DFT results

According to r²SCAN+rVV10//rev-vdW-DF2, the reaction AlI3* → AlI2* + I* on Al-terminated θ-CuAl2(001) precovered with 15.7 Al per nm² (1.46 nm² cell) (remark: the same calculation in rev-vdW-DF2 missed its lab check on clean surfaces' barriers) has an apparent activation energy relative to the gas-phase reactant of -1.94 eV.
At the LAK on r²SCAN geometries level, an O atom (bonded to 3 In at 2.07 to 2.19 Å) in amorphous In-Ga-Zn-O (In:Ga:Zn = 10:1:1) (defect-free, quenched sample 5) (remark: such values missed their lab check; a learned potential made the glass) shows a ¹⁷O quadrupole coupling constant (C_Q) of 4.69 MHz.